Calculated properties

amorphous hydrogenated carbon (a-C:H) containing 36 at.% hydrogen (C₉₆H₅₄ model), one H2O molecule, at the bottleneck of one cell, 17-membered C ring, centered 1.56 Å from the nearest atom of the unperturbed glass, shortest contact O–H 1.92 Å by r2SCAN+rVV10 (remark: the glass is a bond-switching model; for the intact gas, which may also react with the glass) => hopping distance for the barrier crossing 4.5 Å, max. net displacement of a matrix atom in the diffusion jump 0.4 Å, barrier height of that single hop above the higher of its two minima, at coarser numerical settings 0.99 eV, energy barrier for that single jump from its lower-energy side at coarser settings 1.23 eV
supported Ru_6 cluster on a single layer of WSe₂, adsorbed without reacting with the surface by rev-vdW-DF2 (remark: the same calculation in r2SCAN+rVV10 missed its lab check; its magnetic state differs between methods) => energy of the heaped or upright form less the flat-lying form -1.54 eV
amorphous SiO₂ film surface with an areal OH density of 4.1/nm², reaction O-H* + Ru(PhEt)(Et-chd) → O-Ru(Et-chd)(PhEt·H)* (Ru(PhEt)(Et-chd) = (1-ethyl-1,4-cyclohexadiene)(ethylbenzene)ruthenium), cell footprint 1.45 nm², gas pressure set to 10 Pa by transition-state theory on ωB97M-V//r2SCAN+rVV10 (remark: r2SCAN+rVV10 missed its lab check on sticking probabilities; a lower path may exist; an approximate top, which may be no true saddle; one patch of a glass that a learned potential made; the adsorbed and transition states count from slightly different forms of the surface; the product can fall back, so it assumes a further step that takes 1 s; the slab has a lower form; with estimated vibrations) => log10 of the net turnover frequency in s⁻¹ at 150 °C, neglecting competing reactions -5.4, log10 of the net turnover frequency in s⁻¹ at 250 °C, neglecting competing reactions -6.9, log10 of the net turnover frequency in s⁻¹ at 350 °C, neglecting competing reactions -8.3, log10 of the net turnover frequency in s⁻¹ at 450 °C, neglecting competing reactions -9.3
TiAl₃ (I4/mmm, #139), migration of the C interstitial, direction of maximum diffusivity, only weakly anisotropic, in 1 bar CH₄ + 1 bar H₂, extrapolated from the dilute limit ignoring compound formation by PBEsol + harmonic transition-state theory on rescaled r2SCAN geometries and vibrations (remark: not checked against measurements) => log₁₀ of the permeability Φ (atoms m⁻¹ s⁻¹) at 100 °C -18.3, log₁₀ of the permeability Φ (atoms m⁻¹ s⁻¹) at 400 °C 2.4